BAs (F-43m) with 3.12% of the As atoms replaced by O (1.1×10²¹ cm⁻³), periodic array of neutral dopants, at the undoped r2SCAN lattice, second-lowest competing form, site symmetry -43m / r²SCAN (remark: not checked against measurements) / energy relative to the favoured configuration with site symmetry mm2 1.13 eV / average distance from O to its nearest neighbors 1.930 Å / O offset from the regular lattice position 0.00 Å / total moment μ_tot per dopant 0.92 Bohr magnetons